Relaxed structures from a DFT study of interstitial Ar in HfZrO4 (P-1)

They can include metastable forms and reference structures, such as a clean host or a free molecule. Learned potentials proposed many of the starting structures, and made any amorphous part.

A periodic cell (ArHf12O48Zr12, charge -2), relaxed in DD-RSH-CAM with forces of up to 0.16 eV/Å left:
73
Lattice="-6.0065 5.1987 -5.2178 -6.0416 -5.2094 -5.2139 -3.3502 0.0228 10.493" pbc="T T T"
O -8.565 -0.916 -7.032
Zr -10.248 0.186 -6.674
Hf -7.473 -2.456 -6.31
Hf -7.296 2.777 -6.268
O -9.074 1.724 -5.999
O -10.931 -1.303 -5.31
O -6.282 1.263 -5.12
O -6.244 -3.982 -5.022
O -11.362 1.253 -5.039
O -8.198 -1.712 -4.393
O -8.078 3.435 -4.345
Hf -9.815 2.396 -4.089
Hf -9.861 -2.865 -4.047
Zr -6.956 -0.26 -3.712
Zr -12.069 -0.224 -3.663
O -8.639 0.861 -3.386
O -10.506 -1.351 -2.687
O -5.374 -1.428 -2.732
O -5.353 3.836 -2.689
O -5.781 1.285 -2.533
O -5.809 -3.907 -2.413
O -10.913 1.358 -2.436
O -7.665 -0.919 -1.804
O -12.753 -0.812 -1.784
O -7.64 4.285 -1.752
O -2.386 -0.837 -1.617
Zr -4.088 0.212 -1.566
Zr -9.358 0.207 -1.484
Zr -14.49 0.203 -1.438
Hf -6.444 2.759 -1.062
Hf -6.459 -2.385 -1.048
O -8.162 1.701 -0.768
O -8.14 -3.531 -0.71
O -2.975 1.572 -0.511
O -10.025 -1.268 -0.102
O -4.914 -1.286 -0.067
O -10.448 1.225 0.134
O -5.403 1.291 0.171
O -12.388 -1.59 0.737
O -7.239 -1.706 0.811
O -7.2 3.473 0.83
Hf -8.945 -2.844 1.131
Hf -8.95 2.43 1.126
Zr -11.157 -0.219 1.534
Zr -6.033 -0.232 1.55
Zr -0.921 -0.238 1.575
O -7.759 0.878 1.826
O -7.727 -4.304 1.875
O -12.93 0.78 1.9
O -2.586 0.897 1.96
O -9.629 -1.326 2.468
O -4.458 -1.329 2.532
O -9.493 3.846 2.607
O -10.095 1.362 2.735
O -9.966 -3.841 2.849
O -4.931 1.324 2.777
O -6.792 -0.91 3.442
Zr -8.543 0.217 3.644
Zr -3.342 0.214 3.789
Hf -5.57 -2.4 4.23
Hf -5.583 2.83 4.155
O -7.367 1.902 4.351
O -7.304 -3.469 4.509
O -9.334 -1.322 5.065
O -3.972 -1.298 5.13
O -9.126 3.956 5.218
O -4.45 1.354 5.354
Ar -7.416 -0.064 5.885
O -6.108 -2.049 6.233
Hf -8.019 -2.909 6.416
Hf -7.995 2.475 6.389
Zr -5.182 -0.16 6.946
O -6.538 1.577 7.531

A periodic cell (ArHf12O48Zr12, charge -2, net moment 2 μB), relaxed in DD-RSH-CAM with forces of up to 0.19 eV/Å left:
73
Lattice="-6.0065 5.1987 -5.2178 -6.0416 -5.2094 -5.2139 -3.3502 0.0228 10.493" pbc="T T T"
O -8.529 -0.873 -7.071
Zr -10.308 0.228 -6.793
Hf -7.392 -2.379 -6.333
Hf -7.276 2.815 -6.145
O -8.975 1.675 -5.867
O -10.966 -1.272 -5.269
O -6.338 -3.932 -5.169
O -11.394 1.293 -5.047
O -6.201 1.273 -4.998
O -8.138 -1.704 -4.419
O -8.066 3.466 -4.336
Hf -9.817 -2.8 -4.099
Hf -9.777 2.353 -4.087
Zr -6.905 -0.254 -3.65
Zr -12.045 -0.211 -3.666
O -8.601 0.885 -3.305
O -10.488 -1.343 -2.69
O -5.3 -1.3 -2.691
O -5.373 3.767 -2.662
O -6.019 -3.836 -2.542
O -10.919 1.336 -2.432
O -5.808 1.313 -2.421
O -12.793 -0.893 -1.764
O -7.671 -0.924 -1.805
O -7.64 4.318 -1.768
O -2.414 -0.705 -1.646
Zr -14.503 0.241 -1.46
Zr -9.36 0.227 -1.453
Zr -4.198 0.231 -1.455
Hf -6.436 -2.398 -1.079
Hf -6.449 2.811 -1.035
O -8.176 -3.501 -0.759
O -3.087 1.807 -0.773
O -8.168 1.7 -0.71
O -10.055 -1.281 -0.102
O -4.875 -1.279 -0.084
O -10.496 1.263 0.222
O -5.342 1.281 0.156
O -7.241 -1.677 0.741
O -12.315 -1.814 0.835
O -7.225 3.511 0.84
Hf -8.916 -2.801 1.113
Hf -8.89 2.38 1.184
Zr -6.005 -0.236 1.505
Zr -11.235 -0.291 1.556
Zr -0.851 -0.191 1.57
O -13.224 0.545 1.658
O -2.637 0.864 1.83
O -7.731 -4.285 1.869
O -7.642 0.931 1.865
Ar -11.873 2.458 2.213
O -9.592 -1.34 2.494
O -4.45 -1.335 2.541
O -9.547 3.892 2.568
O -10.047 -3.817 2.746
O -4.909 1.341 2.781
O -9.845 1.337 2.898
O -6.83 -0.997 3.227
Zr -3.323 0.219 3.733
Zr -8.4 0.194 3.774
Hf -5.615 -2.313 4.163
Hf -5.569 2.809 4.157
O -7.311 -3.435 4.442
O -7.244 1.679 4.517
O -9.219 -1.248 5.115
O -4.032 -1.286 5.172
O -9.085 3.957 5.217
O -4.435 1.274 5.375
O -6.552 -1.237 5.711
Hf -8.152 -2.789 6.292
Hf -8.026 2.389 6.429
Zr -5.147 -0.14 6.787
O -6.81 0.975 7.191

A periodic cell (ArHf12O48Zr12, charge +1, net moment 1 μB), relaxed in HSE06 with forces of up to 0.21 eV/Å left:
73
Lattice="-6.0065 5.1987 -5.2178 -6.0416 -5.2094 -5.2139 -3.3502 0.0228 10.493" pbc="T T T"
O -8.636 -0.781 -7.14
Zr -10.34 0.135 -6.494
Hf -7.466 -2.359 -6.341
Hf -7.319 2.826 -6.136
O -8.999 1.559 -5.712
O -10.972 -1.277 -5.211
O -6.439 -3.847 -5.088
O -11.42 1.265 -4.989
O -6.223 1.293 -4.994
O -8.202 -1.616 -4.443
O -8.114 3.528 -4.317
Hf -9.824 -2.814 -4.039
Hf -9.83 2.389 -4.016
Hf -4.669 2.38 -4.038
Zr -12.095 -0.218 -3.562
Zr -6.988 -0.171 -3.64
O -8.619 0.957 -3.216
O -5.41 -1.328 -2.735
O -10.485 -1.337 -2.638
O -5.29 3.869 -2.625
O -5.646 -3.874 -2.458
O -10.96 1.371 -2.382
O -5.826 1.356 -2.407
O -12.789 -0.896 -1.686
O -7.684 -0.899 -1.75
O -2.533 -0.877 -1.723
O -7.601 4.344 -1.73
Zr -4.24 0.224 -1.453
Zr -9.375 0.245 -1.415
Zr -14.47 0.221 -1.324
Hf -6.475 -2.376 -1.032
Hf -6.495 2.792 -0.991
O -3.115 1.789 -0.763
O -8.156 -3.496 -0.704
O -8.198 1.736 -0.676
O -4.899 -1.291 -0.078
O -10.023 -1.273 -0.048
O -10.529 1.301 0.242
O -5.357 1.283 0.196
O -13.341 0.559 0.617
O -7.216 -1.718 0.844
O -12.276 -1.823 0.921
O -7.208 3.485 0.904
Hf -8.907 -2.841 1.19
Hf -8.914 2.417 1.225
Zr -11.116 -0.305 1.484
Zr -6.035 -0.209 1.561
Zr -0.868 -0.187 1.601
O -7.785 -4.346 1.933
O -7.71 0.911 1.879
O -2.551 0.956 1.914
Ar -12.279 1.964 2.391
O -9.627 -1.333 2.526
O -4.432 -1.3 2.586
O -9.595 3.88 2.641
O -10.088 -3.83 2.828
O -4.893 1.348 2.806
O -9.937 1.362 2.884
O -6.766 -0.854 3.393
Zr -3.317 0.235 3.792
Zr -8.439 0.265 3.783
Hf -5.553 -2.274 4.186
Hf -5.556 2.788 4.205
O -7.42 -3.216 4.305
O -7.276 1.734 4.537
O -9.257 -1.21 5.125
O -4.001 -1.254 5.223
O -9.159 3.945 5.264
O -4.439 1.284 5.416
O -6.467 -1.463 5.918
Hf -8.245 -2.657 6.19
Zr -5.132 -0.162 6.854
O -6.844 0.929 7.186

A periodic cell (ArHf12O48Zr12, charge +1, net moment 1 μB), relaxed in DD-RSH-CAM:
73
Lattice="-6.0065 5.1987 -5.2178 -6.0416 -5.2094 -5.2139 -3.3502 0.0228 10.493" pbc="T T T"
O -8.646 -0.789 -7.155
Zr -10.339 0.132 -6.484
Hf -7.466 -2.361 -6.342
Hf -7.319 2.832 -6.139
O -8.999 1.558 -5.71
O -10.982 -1.28 -5.22
O -6.428 -3.84 -5.081
O -11.406 1.267 -4.98
O -6.22 1.299 -4.985
O -8.211 -1.596 -4.464
O -8.126 3.547 -4.341
Hf -9.82 -2.812 -4.034
Hf -9.826 2.39 -4.015
Hf -4.668 2.377 -4.031
Zr -12.094 -0.221 -3.564
Zr -6.991 -0.169 -3.639
O -8.602 0.978 -3.2
O -5.427 -1.327 -2.743
O -10.5 -1.333 -2.646
O -5.306 3.873 -2.632
O -5.63 -3.879 -2.45
O -10.945 1.369 -2.374
O -5.812 1.351 -2.397
O -7.706 -0.919 -1.775
O -7.626 4.319 -1.755
O -12.802 -0.908 -1.701
O -2.546 -0.885 -1.741
Zr -4.237 0.229 -1.453
Zr -9.374 0.246 -1.418
Zr -14.465 0.23 -1.321
Hf -6.482 -2.375 -1.038
Hf -6.496 2.791 -0.995
O -8.141 -3.521 -0.682
O -8.182 1.709 -0.652
O -3.1 1.771 -0.741
O -10.034 -1.277 -0.059
O -4.913 -1.289 -0.088
O -5.344 1.285 0.206
O -10.517 1.29 0.251
O -13.348 0.536 0.633
O -7.23 -1.695 0.822
O -12.281 -1.82 0.905
O -7.223 3.508 0.881
Hf -8.903 -2.845 1.19
Hf -8.915 2.418 1.225
Zr -11.109 -0.322 1.48
Zr -6.04 -0.203 1.561
Zr -0.874 -0.19 1.603
O -7.692 0.938 1.907
O -2.536 0.972 1.932
O -7.766 -4.329 1.954
Ar -12.266 1.953 2.379
O -9.638 -1.336 2.518
O -4.452 -1.297 2.574
O -9.61 3.884 2.631
O -10.074 -3.836 2.834
O -4.878 1.346 2.814
O -9.92 1.367 2.894
O -6.777 -0.859 3.379
Zr -3.318 0.235 3.79
Zr -8.432 0.272 3.787
Hf -5.567 -2.274 4.182
Hf -5.558 2.786 4.2
O -7.412 -3.224 4.331
O -7.267 1.718 4.559
O -9.262 -1.209 5.119
O -4.015 -1.257 5.211
O -9.168 3.951 5.26
O -4.425 1.281 5.422
O -6.469 -1.458 5.915
Hf -8.245 -2.646 6.19
Zr -5.136 -0.16 6.854
O -6.831 0.943 7.202
